Calculated properties

YMg2Ag4Zn (R-3m)
functional: r2SCAN
mean Bader charge (Y): 1.70 e
mean Bader charge (Mg): 1.50 e
mean Bader charge (Ag): -1.21 e
mean Bader charge (Zn): 0.13 e

In6 Sn2 Sr1 (P$\bar{3}$m1, trigonal)
functional: r2SCAN
mean Bader charge (Sr): 1.36 e
mean Bader charge (In): -0.05 e
mean Bader charge (Sn): -0.53 e

Cu1 Y3 (Cmcm, orthorhombic)
functional: r2SCAN
mean Bader charge (Y): 0.79 e
mean Bader charge (Cu): -2.36 e

Al1 Ir1 Mn1 Ni1 (F$\bar{4}$3m, cubic)
functional: r2SCAN
mean Bader charge (Mn): 0.81 e
mean Bader charge (Ni): -0.44 e
mean Bader charge (Ir): -2.42 e
mean Bader charge (Al): 2.05 e

Br4 Ge2 Hg1 (Cm, monoclinic)
functional: r2SCAN+rVV10
mean Bader charge (Hg): 0.12 e
mean Bader charge (Ge): 0.91 e
mean Bader charge (Br): -0.49 e

Pt5 Ti3 (Fmmm, orthorhombic)
functional: r2SCAN
mean Bader charge (Ti): 1.52 e
mean Bader charge (Pt): -0.91 e

Al3 Co2 Rh1 (P4/mmm, tetragonal)
functional: r2SCAN
mean Bader charge (Co): -1.96 e
mean Bader charge (Rh): -2.14 e
mean Bader charge (Al): 2.02 e

thallic arsenate (TlAsO$_{4}$) (Cmcm, orthorhombic)
functional: r2SCAN
mean Bader charge (Tl): 1.79 e
mean Bader charge (As): 2.82 e
mean Bader charge (O): -1.15 e

Ag7 Ga5 (C2/m, monoclinic)
functional: r2SCAN
mean Bader charge (Ag): -0.13 e
mean Bader charge (Ga): 0.18 e

Cl6 Te6 Zr1 (Pbcm, orthorhombic)
functional: r2SCAN+rVV10
mean Bader charge (Zr): 2.44 e
mean Bader charge (Te): 0.26 e
mean Bader charge (Cl): -0.67 e

C$_{30}$H$_{16}$CuN$_{6}$O$_{2}$ (P$\bar{1}$, triclinic)
functional: r2SCAN+rVV10
mean Bader charge (Cu): 1.12 e
mean Bader charge (C): 0.25 e
mean Bader charge (O): -1.18 e
mean Bader charge (N): -1.28 e
mean Bader charge (H): 0.10 e

Gd1 O19 Ta7 (P$\bar{6}$c2, hexagonal)
functional: r2SCAN
mean Bader charge (Gd): 2.27 e
mean Bader charge (Ta): 3.08 e
mean Bader charge (O): -1.25 e

Cr4 Ru1 W1 (F$\bar{4}$3m, cubic)
functional: r2SCAN
mean Bader charge (W): 0.11 e
mean Bader charge (Cr): 0.16 e
mean Bader charge (Ru): -0.75 e

TlCuScCl6 (C2)
functional: r2SCAN+U+rVV10
mean Bader charge (Tl): 0.80 e
mean Bader charge (Cu): 1.03 e
mean Bader charge (Sc): 2.01 e
mean Bader charge (Cl): -0.64 e

C6H8CdI2N4 (C2/c)
functional: r2SCAN+rVV10
mean Bader charge (Cd): 1.07 e
mean Bader charge (C): 0.29 e
mean Bader charge (N): -0.82 e
mean Bader charge (H): 0.20 e
mean Bader charge (I): -0.57 e

P1 Ru1 Sr1 (P4/nmm, tetragonal)
functional: r2SCAN+rVV10
mean Bader charge (Sr): 1.04 e
mean Bader charge (Ru): -0.20 e
mean Bader charge (P): -0.82 e

N3 Nb2 Sc4 Sn3 (C2/c, monoclinic)
functional: r2SCAN
mean Bader charge (Sc): 1.59 e
mean Bader charge (Nb): 1.11 e
mean Bader charge (Sn): -0.97 e
mean Bader charge (N): -1.90 e

Ho (R-3m)
functional: r2SCAN
mean Bader charge (Ho): 0.00 e

Al1 Au1 Hf4 N2 (P$\bar{6}$m2, hexagonal)
functional: r2SCAN
mean Bader charge (Hf): 1.59 e
mean Bader charge (Au): -1.51 e
mean Bader charge (Al): -0.87 e
mean Bader charge (N): -2.00 e

Ba1 F10 Hf2 (C2/c, monoclinic)
functional: r2SCAN
mean Bader charge (Ba): 1.79 e
mean Bader charge (Hf): 2.92 e
mean Bader charge (F): -0.76 e

ScTi2NbN4 (P2/m)
functional: r2SCAN
mean Bader charge (Sc): 1.76 e
mean Bader charge (Ti): 1.86 e
mean Bader charge (Nb): 1.87 e
mean Bader charge (N): -1.84 e

Se2 Y3 (P$\bar{3}$m1, trigonal)
functional: r2SCAN+rVV10
mean Bader charge (Y): 1.10 e
mean Bader charge (Se): -1.66 e

Ba1 Rh1 Sr1 Zn1 (R3m, rhombohedral)
functional: r2SCAN+rVV10
mean Bader charge (Ba): 0.91 e
mean Bader charge (Sr): 0.85 e
mean Bader charge (Rh): -1.45 e
mean Bader charge (Zn): -0.31 e

Gd1 Na1 O8 Se2 (P$\bar{1}$, triclinic)
functional: r2SCAN
mean Bader charge (Na): 0.91 e
mean Bader charge (Gd): 2.31 e
mean Bader charge (Se): 2.99 e
mean Bader charge (O): -1.15 e

Mo1 O6 W1 Zn2 (P2$_{1}$/c, monoclinic)
functional: r2SCAN+U
mean Bader charge (Zn): 1.35 e
mean Bader charge (W): 2.87 e
mean Bader charge (Mo): 2.01 e
mean Bader charge (O): -1.26 e

Gd1 Na3 O8 P2 (P$\bar{1}$, triclinic)
functional: r2SCAN
mean Bader charge (Na): 0.90 e
mean Bader charge (Gd): 2.27 e
mean Bader charge (P): 3.86 e
mean Bader charge (O): -1.59 e

Pd1 Te5 Y6 (C2/m, monoclinic)
functional: r2SCAN+rVV10
mean Bader charge (Y): 1.68 e
mean Bader charge (Pd): -2.70 e
mean Bader charge (Te): -1.48 e

Ti2GaSi (Amm2)
functional: r2SCAN
mean Bader charge (Ti): 1.27 e
mean Bader charge (Ga): -1.13 e
mean Bader charge (Si): -1.41 e

Sc3Zn2Al4 (C2/m)
functional: r2SCAN
mean Bader charge (Sc): 1.40 e
mean Bader charge (Zn): -1.58 e
mean Bader charge (Al): -0.25 e

Ga1 In3 Pd4 Sr2 (P$\bar{4}$m2, tetragonal)
functional: r2SCAN
mean Bader charge (Sr): 1.43 e
mean Bader charge (Pd): -0.94 e
mean Bader charge (In): 0.25 e
mean Bader charge (Ga): 0.12 e

BaZn(CO3)F2 (P63/m)
functional: r2SCAN
mean Bader charge (Ba): 1.73 e
mean Bader charge (Zn): 1.42 e
mean Bader charge (C): 2.38 e
mean Bader charge (O): -1.30 e
mean Bader charge (F): -0.82 e

Rh3 S8 (R$\bar{3}$, rhombohedral)
functional: r2SCAN
mean Bader charge (Rh): 0.54 e
mean Bader charge (S): -0.20 e